crystal & symmetry & functional & calculated band gap [eV] \\
\hline
ordered Ba$_{0.5}$Sr$_{0.5}$O & R$\bar{3}$m, rhombohedral & HSE06@PBE & 4.10 \\